First-principles data

Q: What does r²SCAN+rVV10 give for RbMnTe₂ [No. 119]?
A: The λ_dip (reflectance) is 680 nm and the reflectance at the dip is 6 %.

Task: estimate the r2SCAN result for Ti₈AuSn₂ [No. 12].
Answer: shortest Ti–Au bond length 2.73 Å, shortest Ti–Ti distance 2.73 Å and shortest Ti–Sn bond length 2.86 Å

Task: estimate the r2SCAN result for Y2PtGa2 [C2/m].
Answer: mean Bader basin volume V_Bader of Y 16.4 Å^3, mean Bader basin volume V_Bader of Pt 27.7 Å^3 and mean Bader basin volume V_Bader of Ga 23.1 Å^3

Task: estimate the r²SCAN+rVV10 result for RaSrBiI [No. 160].
Answer: electron mass m* in the basal (ab) plane 0.42 m_e and electron effective mass along c 0.39 m_e